We ran rev-vdW-DF2//r2SCAN+rVV10 on SiH2I2 on clean β-Si3N4(0001) (coverage 0.67 per nm², reacted: split into SiH2I (on N and Si) and I (on Si), 1 I-Si bond opened) (remark: not checked against measurements; the surface is metastable, as it has a lower form; other products may be lower) and found that its adsorption energy of the reacted state relative to the gas-phase molecule (negative if exothermic) is -3.57 eV. When trisilylamine adsorbed on bare wurtzite ZnO(10-10) (coverage 0.75 per nm², reacted: split into Si3NH7 (on O) and 2 × H (on Zn), 2 Si-H bonds opened) is calculated with rev-vdW-DF2//r2SCAN+rVV10 (remark: not checked against measurements; other products may be lower), the adsorption energy of the reacted state relative to the gas-phase molecule (negative if exothermic) is -3.22 eV. When (benzene)(1,3-cyclohexadiene)ruthenium adsorbed on Ru(0001), with a quarter layer of O in hcp hollows (2×2) (coverage 0.99 per nm², reacted: split into RuC6H8 (on O and Ru) and C6H6 (unbound), 6 Ru-C bonds opened) is calculated with vdW-DF2 (remark: not checked against measurements; other products may be lower), the adsorption energy of the reacted state relative to the gas-phase molecule (negative if exothermic) is -2.18 eV. We ran r2SCAN+rVV10 on H2O2 adsorbed on Si(110), with one H on each top Si atom (coverage 0.80 per nm², reacted: split into 2 × OH (on Si), 1 O-O bond opened) (remark: not checked against measurements; other products may be lower) and found that its adsorption energy of the reacted state relative to the gas-phase molecule (negative if exothermic) is -4.45 eV. We ran ωB97M-V//r2SCAN+rVV10 on Ta(NMe2)5 adsorbed on Ge(100)-(2×1), with one H on each dimer atom (coverage 0.78 per nm², reacted: TaC10H31N5 (with H from the surface, on Ge)) (remark: not checked against measurements; other products may be lower) and found that its adsorption energy of the reacted state relative to the gas-phase molecule (negative if exothermic) is -1.37 eV. We ran r2SCAN+rVV10 on atomic N adsorbed on GaN(0001), with H on three in four of the top Ga atoms (coverage 0.95 per nm², reacted: NH2 (with H2 from the surface, on Ga)) (remark: not checked against measurements; the slab has an unscreened polarization field; other products may be lower) and found that its adsorption energy of the reacted state relative to the gas-phase molecule (negative if exothermic) is -4.89 eV. When Sn(NMe2)4 adsorbed on aminated monoclinic HfO2(001), with 3.8 bridging NH2 and 3.8 bridging OH per nm² (coverage 0.95 per nm², reacted: SnC8H25N4 (with H from the surface, on Hf and N)) is calculated with RPBE-D3//r2SCAN+rVV10 (remark: not checked against measurements; the surface is metastable, as it has a lower form; other products may be lower), the adsorption energy of the reacted state relative to the gas-phase molecule (negative if exothermic) is -1.31 eV. When SiH2Cl2 on F/H-terminated AlN(10-10) (one F atop every surface Al, one H atop every surface N) (coverage 1.08 per nm², reacted: split into SiH2FCl (with F from the surface, unbound) and Cl (on Al), 1 Si-Cl bond opened) is calculated with RPBE-D3//r2SCAN+rVV10 (remark: not checked against measurements; other products may be lower), the adsorption energy of the reacted state relative to the gas-phase molecule (negative if exothermic) is -0.60 eV.